When one Cl2 molecule in sp²-bonded amorphous BN (guest in the most stable position of one cell, its centre 3.2 Å from the nearest atom of the empty glass, nearest guest–host pair Cl–N at 2.85 Å) is calculated with r2SCAN+rVV10 (remark: not checked against measurements; the glass is a bond-switching model; for the intact gas, which may also react with the glass), the ΔE_sol (free gas → dissolved state, negative if exothermic) is -0.85 eV and the zero-point vibrational energy (ZPVE) correction to the solution energy is 0.02 eV.
We ran r²SCAN on an oxygen vacancy defect adjacent to aluminum substituting for zinc in InGaZnO4 (indium gallium zinc oxide) (#10) (ordered-cation cell, O site, neighbours 3 In + 1 Zn, d_avg = 2.12 Å, M = 1 μB (q = +2), M = 0 μB (q = +1), metastable at q = +1) (remark: one charge is never the lowest (negative U); the pair isn't bound at some charges; such barriers missed their lab check, and real ones can be far lower) and found that its classical activation energy for electron capture at charge +2, from the CC diagram is 0.05 eV, its Eb (Marcus), electron capture, q = +2 is 0.06 eV, its Eb,p (classical, CC diagram, q = +1 before capture) is 0.14 eV and its hole capture barrier from Marcus theory (initial charge state +1) is 0.24 eV.
When gaseous CuF (name: copper monofluoride) is calculated with B2GP-PLYP-D3(BJ)//ωB97X-D3(BJ) (remark: not checked against measurements; the double hybrid and the other functionals disagree), the adiabatic IE is 10.96 eV.
When the reaction Si-H* + aniline → Si-NHPh* + H2 on Si(100)-(2×1), with one NH2 and one H on each dimer, and every NH2 on the same side of the row (1.18 nm² cell) is calculated with ωB97M-V//r2SCAN+rVV10 (remark: not checked against measurements), the ΔE_rxn (separated reactants → adsorbed products) is -0.63 eV, the overall reaction energy, separated reactants to separated products is -0.54 eV and the desorption energy E_des of the gas-phase product is 0.09 eV.